Computed values

Mn2Bi3O7 in Cmc21
functional: r²SCAN
net magnetization: 0.75 μB per atom

Be3CaO4 in I-42m
functional: r²SCAN
remark: doubtful
harmonic mean of the directional hole effective masses: 4.306 m_0